DFT results

Within harmonic transition-state theory on r2SCAN+rVV10//rev-vdW-DF2, the reaction Al(C2H5)2(hfac)* → Al(C2H5)(hfac)* + C2H5* on Al/Cu-terminated η2-CuAl(001) (axes b < c < a) (hfac: hexafluoroacetylacetonate) (remark: the same calculation in rev-vdW-DF2 missed its lab check on barriers) is found to have a log10(k_f/s⁻¹) at 200 °C of 7.7, a log10(k_f/s⁻¹) at 300 °C of 8.5, a log10(k_f/s⁻¹) at 400 °C of 9.1, a log10 of the reverse rate constant in s⁻¹ at 300 °C, per site at unit coverages of 1.6 and a log10 of the fraction of gas-phase collisions with the surface that lead to reaction at 300 °C of 0.0.

(100) cleavage with Ir replacing Ti atoms at the fracture plane in cubic titanium nitride in Fm-3m (Ir at 2.79 atoms per nm² = 1 per 4 primitive cells of the plane, no net charge, fracture between atomic planes spaced 2.12 Å, Ti+N-terminated on both sides) was studied in RPBE on rescaled r2SCAN geometries (remark: not checked against measurements; may be of another magnetic state; may depend on the slab's thickness), where its relaxed ΔW_sep per Ir atom (bulk-to-surface E_seg, negative if embrittling) equals -1.22 eV, its relaxed (W_sep − W_sep,pure)/W_sep,pure equals -26.2 % and its relaxed work of separation W_sep (both surfaces combined) equals 1.508 J/m2.

Within r2SCAN-D4/SMD//B3LYP-D4, the wet-etch step in which aqueous HF2⁻ breaks the Zr-O bond of the ZrO2 cluster model Zr(OH)3-OZr(OH)3 (pathway with the entering group first bound to the metal, at 1 M etchant with 2 more explicit waters) (remark: this method missed its lab check; the metal has fewer neighbors than in many solids, so may react far more easily than its film; the metal may hold too few waters; ωB97M-V's barriers on metals are below measured ones; forms with a further bridge, which can be much lower, were left out) is found to have a Δ‡G at 25 °C (greatest increase from the reactants or any preceding local minimum) of 55.3 kJ/mol and a log10 of the Eyring rate constant per bond (s⁻¹) at 25 °C and 1 M etchant of 3.1.

an M-phase (P21/c) Hf0.5Zr0.5O2 (010) film with 5 layers of metal ions and vacuum on both sides (Hf/Zr/Hf/Zr plane sequence, bare faces) was studied in r2SCAN+rVV10 (remark: not checked against measurements), where its average metal–oxygen bond distance for surface O bonded to 2 cations equals 1.98 Å, its mean Bader charge of 2-coordinate oxygen at the surface equals -1.24 e, its average metal–oxygen bond distance for surface O bonded to 4 cations equals 2.22 Å and its mean Bader charge of 4-coordinate oxygen at the surface equals -1.37 e.

Within rev-vdW-DF2, RuF5 adsorbed on Ru(0001) precovered with 5.9 CH3 per nm² (1.02 nm² cell) is found to have a shortest bond from adsorbate Ru to surface Ru of 2.56 Å, a shortest F–Ru bond length between adsorbate and surface of 2.13 Å and a longest Ru–F bond in the adsorbed species of 2.07 Å.

the surface reaction C5H5* + O* → cyclo[CCHCHCHCH]* + OH* over Pt(111) was studied in r2SCAN+rVV10//rev-vdW-DF2 (remark: not checked against measurements), where its energy change of the surface reaction, each species adsorbed on its own equals 0.80 eV.

Within DD-RSH-CAM, Nb-site Co in B-niobium pentoxide (remark: a further charge may be stable; this method missed its lab check) is found to have a lowest thermodynamically stable charge state of -3 e.

a Si dangling bond (three Si back-bonds) near the interface of SiO2 on Si0.75Ge0.25(001) coherently strained to Si (0.8 Å into the Si0.75Ge0.25 from interface 2, total charge 0, reaction: Si-H + NH3 → Si-NH2 + H2) was studied in r2SCAN + transition-state theory with a kT/h prefactor (remark: one path at one site in one model; not checked against measurements), where its log₁₀ of the forward reaction rate (s⁻¹) including zero-point energy at 125 °C equals 2.0, its log₁₀ of the forward reaction rate (s⁻¹) including zero-point energy at 400 °C equals 6.7, its log10 k_r (s⁻¹, ZPE-corrected, T = 125 °C) equals 1.3 and its log10 k_r (s⁻¹, ZPE-corrected, T = 400 °C) equals 6.3.

Within rev-vdW-DF2, the band of the O-H stretch of weakly hydrogen-bonded OH bonded to In and Zn (one mode per cell) at the reacting site after the step O-H* + O-SiH2(NHtBu)* → (O)2SiH2* + tBuNH2 (earlier: SiH2(NHtBu)2 binds at O-H and loses NHtBu as tBuNH2) on amorphous InGaZnO4 with 6.9 OH per nm² (1.2 nm² cell) (remark: such values missed their lab check in r2SCAN+rVV10; one small patch, and a learned potential made the glass; the product may have lower forms) is found to have a ν̃_harm of 3532 cm^-1.

Within r²SCAN, a pair made of Mg-site Li and Mg-site Ga in cubic magnesium oxide in Fm-3m (charge 0, atom: Ga with 6 O at 1.99 to 2.08 Å, part of the defect) is found to have a Ga Bader charge q (ground state) of 1.91 e.

fluorine-doped 2H-WS2 (P63/mmc) at a doping level of 7.7×10²⁰ atoms/cm³ (2.08% S-site substitution) (bulk layered crystal, periodic neutral dopants, undoped r2SCAN+rVV10 lattice, site symmetry m, no SOC) was studied in r2SCAN on r2SCAN+rVV10 geometries (remark: not checked against measurements; another form is close in energy, and other methods may prefer it), where its lowest majority-spin CBM sublevel shift (doped minus undoped) equals -0.066 eV, its spectral weight of the lowest sublevel of the split conduction band edge (majority spin) equals 28 %, its shift ΔE of the second-lowest CBM-derived majority-spin level upon doping equals 0.008 eV, its spectral weight of the second-lowest CBM-derived level (majority spin) equals 53 %, its majority-spin shift of the third-lowest conduction-band-edge sublevel upon doping equals 0.175 eV and its percentage spectral weight of the third-lowest split CBM level, majority-spin channel equals 13 %.

Within rev-vdW-DF2, an ordered monolayer of C6H6O (R-OH → RO* + ½ H2, R = phenyl) on clean Ni(111) single-crystal surface (surface density 4.81 molecules per nm², 2 in each cell) is found to have an average number of bonds to the surface of 3 per molecule and an average O(molecule)–Ni(surface) bond distance of 2.00 Å.